Simulation summary

We ran HSE06 on V_P in zinc-blende gallium(III) phosphide (defect charge of +1) (remark: a lower structure may have been missed; this charge state may not be the stable one) and found that its distance of the 2 nearest-neighbour Ga atoms from the vacant lattice site is 2.06 Å and its radial distance r from the vacancy to its 3rd to 4th nearest gallium atoms is 2.69 Å. When the splitting of the silicon model compound Si(SiH3)(OH)2-SiH3 at the Si-Si bond by HCl in water (1 M pre-complexed etchant, +3 explicit H2O, direct reaction, no adduct formed) is calculated with ωB97M-V/C-PCM//B3LYP-D4 (remark: this method missed its lab check), the Gibbs free energy of the reactant complex relative to the separated reactants at 25 °C is 12.6 kJ mol⁻¹, the ΔG‡ relative to separated reactants (Si-Cl forming, Si-Si breaking, 3 H transfers, 25 °C) is 112.9 kJ mol⁻¹ and the relative Gibbs energy of the post-reaction complex (25 °C, separated reactants as zero) is -80.7 kJ mol⁻¹. When magnesium at the indium position in indium(III) antimonide-I is calculated with r²SCAN+rVV10 with HSE06 band edges (remark: this method missed its lab check), the maximum stable charge state, q_max is 0.00 e and the q_min (lowest stable charge state) is -1 e. When a single Mg_ad on clean W2N(001) (β-Mo2N type, tetragonal) is calculated with rev-vdW-DF2 (remark: the same calculation in r2SCAN+rVV10 missed its lab check on barriers; the surface is metastable, as it has a lower form), the lowest hopping diffusion barrier is 0.452 eV.